Simulation summary

We ran AFQMC on cohesion (with the RPA's size correction) on monoclinic GaAlO3 [C2/m] and found that its cohesive energy by AFQMC is 5.70 eV per atom and its share of the cohesive energy that comes from correlation is 33 %.
When CsICl2 [R-3m, no. 166] is calculated with AFQMC on cohesion (with the RPA's size correction), the cohesive energy by AFQMC is 2.54 eV per atom and the share of the cohesive energy that comes from correlation is 46 %.
When tetragonal LiNH2 is calculated with AFQMC on cohesion (with the RPA's size correction), the cohesive energy by AFQMC is 3.37 eV per atom and the share of the cohesive energy that comes from correlation is 36 %.
We ran AFQMC on cohesion (with the RPA's size correction) on B2O3 [Fdd2, no. 43] and found that its cohesive energy by AFQMC is 6.57 eV per atom and its share of the cohesive energy that comes from correlation is 25 %. Experimentally, B2O3 (phase not stated) has a cohesive energy of 3145.7 kJ/mol (298 K, standard enthalpy of atomisation).